Computed values

compound & theory & zero-field splitting D [MHz] & rhombic zero-field splitting [MHz] & ¹³C Fermi contact term at C1 [MHz] & anisotropic component b of the hyperfine interaction with ¹³C at C1 [MHz] \\
\hline
SV⁰ in 3C-SiC with cap C and side Ge and back Ge at (−2, +2, +2)% strain & VASP (PBE) & 1763 & 6.84 & 60.9 & 18.5 \\